Formula & Case & Theory & Remark & Result \\
\hline
dimer-reconstructed Si(100)-(2×1) surface with each dimer atom capped by one Cl & etch step (*Ge)SiCl3 + Cl(g) → *Ge• + SiCl4(g) (Cl• breaking the last Si-Ge back bond, from the Si side; once the site has reacted with 2 Cl2; Ge in place of three of the site's Si neighbours), simulation cell with a 1.18 nm² cross-section parallel to the surface & HSE06-D3(BJ)//r²SCAN+rVV10 & not checked against measurements; includes the strain of a crowded layer; without the halogen atom's spin-orbit coupling & adsorption energy before reaction (negative if bound) -0.30 eV \\
amorphous SiO$_2$ terminated with free OH groups at 1.4 per nm² & etch step (*O)2SiF2 + H2O(g) → (*O)SiF2(OH) + *OH (H2O breaking the Si-O back bond; once the site has reacted with 1 HF), cleavage of the 1.60 Å bond of the Si initially coordinated by F at 1.58 and 1.58 Å and O at 1.59 and 1.60 Å, cell area 1.45 nm² & r²SCAN+rVV10 & not checked against measurements; one patch of a glass that a learned potential made; one site of one small amorphous model; the surface is metastable, as it has a lower form & adsorption energy before reaction (negative if bound) -0.45 eV; reaction energy (from the separated reactants to the product) -0.11 eV; reaction energy (from the separated reactants to the product, at the best site found) -0.49 eV \\
Cl-covered Si$_{0.5}$Ge$_{0.5}$(100) surface (2×1, 1 Cl on each dimer atom) & etch step (*GeCl)(*Si)2SiCl + HCl(g) → (*Si)2SiCl2 + *GeHCl (HCl breaking the Si-Ge dimer bond), reacting Si initially bonded to Cl (2.05 Å), Si (2.34 Å), Si (2.36 Å) and Ge (2.47 Å), breaking the 2.47 Å bond, cell area 1.22 nm² & HSE06-D3(BJ)//r²SCAN+rVV10 & not checked against measurements; one random arrangement of the alloy & adsorption energy before reaction (negative if bound) -0.18 eV; reaction energy (from the separated reactants to the product) -0.10 eV \\
H-terminated Ge(111) (one H per surface Ge atom) & etch step (*Ge)3GeH + HCl(g) → (*Ge)3GeCl + H2(g) (HCl replacing H), computational cell spanning 1.25 nm² in the surface plane & HSE06-D3(BJ)//r²SCAN+rVV10 with a CCSD(T) cluster correction & not checked against measurements & adsorption energy before reaction (negative if bound) -0.13 eV; reaction energy (from the separated reactants to the separated products) -0.65 eV; reaction energy (from the separated reactants to the adsorbed products, before desorption) -0.70 eV; desorption energy of the gaseous product 0.05 eV \\